{"compound": "bare Ru(0001)", "system": "surface Ru atom (bonded to 9 Ru, and to Cl and W of the adsorbate; 0.1 Å above the adsorbate-free surface's top heavy atom; one of 2 alike) beside the adsorbed product of the step WCl5 → WCl4* + Cl*, coverage 0.99 per nm²", "method": "r²SCAN ΔSCF on r²SCAN+rVV10 geometries", "remark": "its lab check passed, but had no case like this; the product may have lower forms", "EB(Ru 3d5/2) (EF = 0, calibrated to one experimental line) [eV]": 279.69, "Ru 3d5/2 relative binding energy (substrate line set to zero) [eV]": -0.31, "initial-state contribution to the Ru 3d5/2 core-level shift relative to the substrate peak [eV]": -0.27, "final-state contribution to the Ru 3d5/2 core-level shift relative to the substrate peak [eV]": -0.04}
{"compound": "bare RuAl(110)", "system": "Ru atom (bonded to 4 O, and to 2 Al and 2 Ru of the surface) of intact adsorbed RuO4, coverage 1.00 per nm²", "method": "PBEsol ΔSCF on r²SCAN+rVV10 geometries", "remark": "its lab check passed, but had no case like this; partly dissociated, with a bond stretched by over 18%; its calibration, in a metal, may not carry over; at best metastable, as a reacted form is lower; less sure for a transition metal in a compound", "EB(Ru 3d5/2) (EF = 0, calibrated to one experimental line) [eV]": 279.55}